At the DD-PBE0 on HSE06 geometries level, B on N's site in BN in F-43m (charge +1, spin 1/2, about Cs symmetry, nucleus: N with 4 B at 1.54 to 1.59 Å, 2.39 Å from the atom with the most spin) (remark: the ground state is unsure) shows a ¹⁴N Fermi contact hyperfine constant of 8.20 MHz, a ¹⁴N anisotropic hyperfine constant b (A∥ = a + 2b) of 3.09 MHz, a ¹⁴N nuclear quadrupole coupling constant of 0.73 MHz and a ∫(ρ↑ − ρ↓) dV over the atom's Voronoi cell of 0.046 electrons.
According to DFT-HSE06, the As–H complex (As_N–H_i) in wurtzite GaN (charge 0, spin 1/2, about Cs symmetry, nucleus: N with 4 Ga at 1.94 to 1.95 Å, 4.82 Å from the atom with the most spin, mean of 2 alike) (remark: this charge is never the stable one) has a ¹⁴N Fermi contact hyperfine constant of 3.27 MHz, a ¹⁴N anisotropic hyperfine constant b (A∥ = a + 2b) of 0.19 MHz, a ¹⁴N nuclear quadrupole coupling constant of -0.12 MHz, an asymmetry parameter η of 0.74, a ∫(ρ↑ − ρ↓) dV over the atom's Voronoi cell of 0.005 electrons and a s contribution to the site's PAW-sphere spin magnetisation of 0.001 electrons.